Computed values

rhombohedral AlLaCaGeTe₂ (R3̄m)
functional: r2SCAN+rVV10
magnetization M: 0.00 μ_B/atom

tetragonal ZnCdSi₂As₄ (I4̄)
functional: r2SCAN+rVV10
magnetization M: 0.00 μ_B/atom

trigonal In₂Mn₆B (P3̄m1)
functional: r2SCAN
magnetization M: 0.00 μ_B/atom

orthorhombic Ti₂Pb₃O₇ (Pmm2)
functional: r2SCAN+rVV10
magnetization M: 0.00 μ_B/atom

orthorhombic TaTi₃SiB₇ (Cmcm)
functional: r2SCAN
magnetization M: 0.00 μ_B/atom

KTaMo2Se6 (P-62m)
functional: r2SCAN+rVV10
magnetization M: 0.00 μ_B/atom

monoclinic TlO₂H (P2₁/c)
functional: r2SCAN+rVV10
magnetization M: 0.00 μ_B/atom

9R-SiC
functional: HSE06+D3
magnetization M: 0.00 μ_B/atom

Ca2Ti3Ge4 (P21/c)
functional: PBEsol
magnetization M: 0.00 μ_B/atom

monoclinic ZnSi₅P (C2/m)
functional: r2SCAN+rVV10
magnetization M: 0.00 μ_B/atom

Nb4MoTe4 (I4/m)
functional: r2SCAN+rVV10
magnetization M: 0.00 μ_B/atom

rhombohedral InAlB₂O₆ (R3̄)
functional: r2SCAN
magnetization M: 0.00 μ_B/atom

tetragonal MgSO₄ (I4̄)
functional: r2SCAN
magnetization M: 0.00 μ_B/atom

monoclinic VLiO₂ (C2/m)
functional: r2SCAN+U
magnetization M: 0.00 μ_B/atom

orthorhombic WNbCsO₅F₂ (Pmn2₁)
functional: r2SCAN+rVV10
magnetization M: 0.00 μ_B/atom

rhombohedral Mg₄Ca₂Sr₅O₅N₄ (R3m)
functional: r2SCAN
magnetization M: 0.00 μ_B/atom

hexagonal GeS₂ (P6₃mc)
functional: vdW-DF-cx
magnetization M: 0.00 μ_B/atom

Zr2GeSiTe2 (P-4m2)
functional: PBEsol
magnetization M: 0.00 μ_B/atom

monoclinic NiMg₄O₅ (C2/c)
functional: r2SCAN
magnetization M: 0.00 μ_B/atom

tetragonal TiPb₂O₄ (P4₂/mbc)
functional: vdW-DF3-opt2
magnetization M: 0.00 μ_B/atom

hexagonal Al₃Hf₂NaC₃Sb₂ (P6₃/mmc)
functional: r2SCAN
magnetization M: 0.00 μ_B/atom

trigonal HgHf₂Mg₂B₇ (P3̄m1)
functional: r2SCAN
magnetization M: 0.00 μ_B/atom

antiperovskite Ca₃SbN
functional: r2SCAN+rVV10
magnetization M: 0.00 μ_B/atom

triclinic Ti₈InSi₁₅O₄₇F (P1)
functional: r2SCANh
magnetization M: 0.00 μ_B/atom

orthorhombic Ga₂Mn₅B₂ (Cmce)
functional: r2SCAN
magnetization M: 0.00 μ_B/atom

triclinic InMn₄Cu₇Ge₄Se₁₆ (P1)
functional: HSE06
magnetization M: 0.57 μ_B/atom

pyrochlore WO₃
functional: r2SCAN+U
magnetization M: 0.00 μ_B/atom

triclinic ordered Ge₀.₀₆₂₅Si₀.₉₃₇₅ (P1)
functional: HSE06
magnetization M: 0.00 μ_B/atom

Ba2CdTe3 (Pnma)
functional: r2SCAN+rVV10
magnetization M: 0.00 μ_B/atom

rhombohedral Sr₃O₂F₂ (R3̄m)
functional: r2SCAN
magnetization M: 0.00 μ_B/atom

orthorhombic Pt₃CuO₆ (Cmmm)
functional: r2SCAN
remark: the magnetic order is undecided
magnetization M: 0.09 μ_B/atom

Ni2Al2Ge (P3m1)
functional: r2SCAN
magnetization M: 0.00 μ_B/atom